Simulation summary

According to r²SCAN+rVV10 on rescaled r²SCAN geometries, F at an interstitial site in Ti (space group P63/mmc, No. 194) (p(HF) = p(H2) = 1 bar, assuming no compound formation) (remark: not checked against measurements; beyond the dilute limit, so only a formal value) has a log10 of the solubility in F atoms per host atom (100 °C) of 13.0, a log10 of the solubility in F atoms per host atom (400 °C) of 5.1 and a log10 of the solubility in F atoms per host atom (800 °C) of 1.6.
At the r²SCAN+rVV10 on rescaled r²SCAN geometries level, F at an interstitial site in Al (space group Fm-3m, No. 225) (p(HF) = p(H2) = 1 bar, assuming no compound formation) (remark: not checked against measurements) shows a log10 of the solubility in F atoms per host atom (100 °C) of -11.1, a log10 of the solubility in F atoms per host atom (400 °C) of -7.9 and a log10 of the solubility in F atoms per host atom (800 °C) of -6.3.
According to r²SCAN+rVV10 on rescaled r²SCAN geometries, interstitial F in Cu (space group Fm-3m) (under 1 bar of F2, if no compound forms) (remark: not checked against measurements) has a log10 of the solubility in F atoms per host atom (100 °C) of -7.7, a log10 of the solubility in F atoms per host atom (400 °C) of -6.0 and a log10 of the solubility in F atoms per host atom (800 °C) of -5.2.
At the r²SCAN+rVV10 on rescaled r²SCAN geometries level, interstitial F in W (space group Im-3m) (under 1 bar each of HF and H2, if no compound forms) (remark: not checked against measurements) shows a log10 of the solubility in F atoms per host atom (100 °C) of -80.3, a log10 of the solubility in F atoms per host atom (400 °C) of -46.4 and a log10 of the solubility in F atoms per host atom (800 °C) of -30.7.